{"compound": "Ca2Mg3Ag", "space_group": "P63/mmc", "system": "(10-10) facet, t_film = 10.5 Å", "method": "r²SCAN+D4", "remark": "doubtful: it includes the strain energy of another functional's geometry", "E_surf [J/m2]": 0.70}
{"compound": "Pd8Si2P", "space_group": "C2/m", "system": "(110) facet, t_film = 3.9 Å", "method": "HSE06", "near-Fermi-level density of states (DOS, window half-width ≈ 0.2 eV) [states/eV per atom]": 0.371}
{"compound": "TlLaIn2Cl6", "space_group": "R3", "method": "r²SCAN", "remark": "doubtful: it relaxed to a cell whose proportions differ from the given one's by over 8%", "formation energy [eV per atom]": -1.68}
{"compound": "BaFeNiP2", "space_group": "C2", "method": "HSE06", "near-Fermi-level density of states (DOS, window half-width ≈ 0.4 eV) [states/eV per atom]": 0.320, "spin polarisation of the electronic states near the Fermi level [%]": -0.94, "maximum site-projected spin moment [μ_B]": 3.002}
{"compound": "NbNi3", "space_group": "P63/mmc", "system": "(0001) surface, 8.5 Å film", "method": "r²SCAN+rVV10", "near-Fermi-level density of states (DOS, window half-width ≈ 0.2 eV) [states/eV per atom]": 0.673}
{"compound": "TiW2Mo4Al", "space_group": "R-3m", "system": "neutral Al_Ti defect, 32-atom simulation cell, with respect to the elemental phases", "method": "SG4", "remark": "doubtful: it includes the strain energy of another functional's geometry", "formation energy [eV]": 0.77}
{"compound": "Mg4PdPtH8", "space_group": "Cmmm", "method": "PBEsol", "remark": "doubtful: it relaxed to a cell whose proportions differ from the given one's by over 8%", "atomic volume [Å3/atom]": 8.9}
{"compound": "In3AlSb4", "space_group": "R3m", "system": "Te substituting for Sb (site 4 of 4), 1 in 16", "method": "r²SCAN", "theoretical widest gap in the density of states around EF [eV]": 0.286, "theoretical HOMO-LUMO gap [eV]": 0.000}